DFT results

Ba3IrO6 [C2/m] | PBEsol+SOC | maximum atom-resolved spin moment: 1.204 μ_B | maximum absolute m_orb over all atomic sites: 0.113 μ_B